Calculated properties

[r2SCAN+rVV10 with HSE06 band edges] Zn2TeSe (P-4m2), Se on Zn's site (remark: further charges may be stable): unpaired electrons (charge +1) = 1, unpaired electrons (charge 0) = 0.00, unpaired electrons (charge -2) = 0.00
[r2SCAN+rVV10 with HSE06 band edges] MgCdTe2 (I-42d), Mg vacancy (remark: further charges may be stable): unpaired electrons (charge +2) = 0.00, unpaired electrons (charge 0) = 0.00, unpaired electrons (charge -1) = 1, unpaired electrons (charge -2) = 0.00
[r2SCAN with HSE06 band edges] monoclinic CaP₂O₆ (calcium metaphosphate) (Cc), carbon-for-oxygen substitution, site 4a at 0.11 0.1 0.54: unpaired electrons (charge +2) = 0.00, unpaired electrons (charge +1) = 1, unpaired electrons (charge 0) = 0.00, unpaired electrons (charge -1) = 1, unpaired electrons (charge -2) = 0.00
[r2SCAN with HSE06 band edges] cubic Ca₆HfO₈ (Fm3̄m), antisite hafnium on the calcium sublattice: unpaired electrons (charge +2) = 0.00, unpaired electrons (charge +1) = 1, unpaired electrons (charge -1) = 3
[r2SCAN with HSE06 band edges] monoclinic Na₃Cd₂AsO₆ (C2/m), molybdenum-for-arsenic substitution (remark: further charges may be stable): unpaired electrons (charge +1) = 0.00, unpaired electrons (charge 0) = 1
[r2SCAN with HSE06 band edges] cubic SrLa₂O₄ (Fd3̄m), antisite lanthanum on the strontium sublattice (remark: further charges may be stable): unpaired electrons (charge +1) = 0.00, unpaired electrons (charge 0) = 1
[r2SCAN with HSE06 band edges] 3R-copper gallium oxide, carbon-for-oxygen substitution: unpaired electrons (charge 0) = 2, unpaired electrons (charge -1) = 1, unpaired electrons (charge -2) = 0.00
[r2SCAN with HSE06 band edges] monoclinic Ag₂Ga₂SeS₃ (C2), antisite gallium on the silver sublattice: unpaired electrons (charge +2) = 0.00, unpaired electrons (charge +1) = 1, unpaired electrons (charge 0) = 0.00
[r2SCAN with HSE06 band edges] monoclinic AuAsO₄ (C2/c), chlorine-for-oxygen substitution, site 8f at 0.02 0.23 0.07 (remark: further charges may be stable): unpaired electrons (charge +1) = 0.00, unpaired electrons (charge 0) = 1, unpaired electrons (charge -1) = 0.00
[r2SCAN with HSE06 band edges] cubic Tb₃Cu₃Sb₄ (I4̄3d), antimony vacancy: unpaired electrons (charge +1) = 0.00, unpaired electrons (charge 0) = 1, unpaired electrons (charge -1) = 0.00
[r2SCAN with HSE06 band edges] GaAl3N4 (Pm), interstitial N: unpaired electrons (charge +2) = 1, unpaired electrons (charge +1) = 2, unpaired electrons (charge 0) = 1, unpaired electrons (charge -1) = 0.00
[r2SCAN with HSE06 band edges] monoclinic Na₃BP₂ (P2₁/c), silicon-for-boron substitution: unpaired electrons (charge +1) = 0.00, unpaired electrons (charge 0) = 1, unpaired electrons (charge -1) = 0.00
[r2SCAN with HSE06 band edges] orthorhombic PtP₂O₆ (Pmna), oxygen interstitial (remark: further charges may be stable): unpaired electrons (charge 0) = 0.00, unpaired electrons (charge -1) = 1, unpaired electrons (charge -2) = 0.00
[r2SCAN with HSE06 band edges] matlockite-type strontium fluorochloride, fluorine interstitial (remark: further charges may be stable): unpaired electrons (charge +1) = 0.00, unpaired electrons (charge 0) = 1, unpaired electrons (charge -1) = 0.00
[r2SCAN with HSE06 band edges] MoO3 (P63/m), Sb on Mo's site: unpaired electrons (charge +2) = 1, unpaired electrons (charge +1) = 0.00, unpaired electrons (charge 0) = 1, unpaired electrons (charge -1) = 0.00
[r2SCAN with HSE06 band edges] tetragonal HfGeO₄ (hafnium germanate) (I4₁/a), niobium-for-hafnium substitution: unpaired electrons (charge +1) = 0.00, unpaired electrons (charge 0) = 1, unpaired electrons (charge -1) = 2
[r2SCAN+rVV10 with HSE06 band edges] orthorhombic BiPS₄ (bismuth thiophosphate) (Ibca), zirconium-for-bismuth substitution, site 8e at 0 0.25 0.11 (remark: further charges may be stable): unpaired electrons (charge +1) = 0.00, unpaired electrons (charge 0) = 1
[r2SCAN with HSE06 band edges] monoclinic Sr₅Ti₂N₆ (C2/c), cobalt-for-titanium substitution (remark: further charges may be stable): unpaired electrons (charge +2) = 1, unpaired electrons (charge -1) = 4, unpaired electrons (charge -2) = 3
[r2SCAN with HSE06 band edges] orthorhombic silver gallium sulfide, gallium vacancy (remark: further charges may be stable): unpaired electrons (charge +2) = 1, unpaired electrons (charge +1) = 0.00, unpaired electrons (charge -1) = 0.00, unpaired electrons (charge -2) = 1, unpaired electrons (charge -3) = 0.00
[r2SCAN with HSE06 band edges] 4H-silicon carbide (P6₃mc), interstitial potassium (remark: further charges may be stable): unpaired electrons (charge +1) = 0.00, unpaired electrons (charge 0) = 1
[r2SCAN with HSE06 band edges] monoclinic MgGa₄O₇ (C2/c), magnesium vacancy (remark: further charges may be stable): unpaired electrons (charge +2) = 0.00, unpaired electrons (charge +1) = 1, unpaired electrons (charge 0) = 2, unpaired electrons (charge -1) = 1, unpaired electrons (charge -2) = 0.00
[r2SCAN with HSE06 band edges] zinc blende gallium arsenide, strontium-for-gallium substitution: unpaired electrons (charge +1) = 0.00, unpaired electrons (charge 0) = 1, unpaired electrons (charge -1) = 0.00
[r2SCAN+rVV10 with HSE06 band edges] orthorhombic Sr₂GaAlSe₅ (Cmc2₁), gallium vacancy (remark: further charges may be stable): unpaired electrons (charge +3) = 0.00, unpaired electrons (charge +1) = 0.00, unpaired electrons (charge -1) = 0.00, unpaired electrons (charge -2) = 1, unpaired electrons (charge -3) = 0.00
[r2SCAN with HSE06 band edges] GaVO4 (Cmcm), Mo on V's site (remark: further charges may be stable): unpaired electrons (charge +1) = 0.00, unpaired electrons (charge 0) = 1
[r2SCAN with HSE06 band edges] triclinic HfZrO₄ (HZO) (P1̄), fluorine-for-oxygen substitution, site 2i at 0.43 0.17 0.34 (remark: further charges may be stable): unpaired electrons (charge +1) = 0.00, unpaired electrons (charge 0) = 1
[r2SCAN with HSE06 band edges] monoclinic K₂Si₂O₅ (potassium disilicate) (Cc), fluorine-for-oxygen substitution, site 4a at 0.4 0.08 0.22: unpaired electrons (charge +1) = 0.00, unpaired electrons (charge 0) = 1, unpaired electrons (charge -1) = 0.00
[r2SCAN with HSE06 band edges] cubic CaIn₂O₄ (calcium indate) (Fd3̄m), magnesium-for-indium substitution (remark: further charges may be stable): unpaired electrons (charge 0) = 1, unpaired electrons (charge -1) = 0.00
[r2SCAN with HSE06 band edges] LiNbO3-type zinc metatitanate, titanium interstitial (remark: further charges may be stable): unpaired electrons (charge +4) = 0.00, unpaired electrons (charge +3) = 1, unpaired electrons (charge +2) = 0.00
[r2SCAN with HSE06 band edges] orthorhombic CuPdSbS₃ (P2₁2₁2₁), antisite copper on the palladium sublattice: unpaired electrons (charge +1) = 0.00, unpaired electrons (charge 0) = 1, unpaired electrons (charge -1) = 0.00
[r2SCAN with HSE06 band edges] monoclinic Ga₇BN₈ (Cm), antisite gallium on the nitrogen sublattice, site 4b at 0.08 0.28 0.53 (remark: further charges may be stable): unpaired electrons (charge +4) = 0.00, unpaired electrons (charge +3) = 1, unpaired electrons (charge +2) = 0.00, unpaired electrons (charge +1) = 1, unpaired electrons (charge 0) = 0.00, unpaired electrons (charge -1) = 1
[r2SCAN with HSE06 band edges] trigonal RbNaZn₂P₂ (P3̄m1), barium-for-rubidium substitution (remark: further charges may be stable): unpaired electrons (charge +1) = 0.00, unpaired electrons (charge 0) = 1
[r2SCAN with HSE06 band edges] monoclinic Zn₃Mo₂O₉ (P2₁/m), niobium-for-molybdenum substitution, site 2e at 0.83 0.25 0.28 (remark: further charges may be stable): unpaired electrons (charge 0) = 1, unpaired electrons (charge -1) = 0.00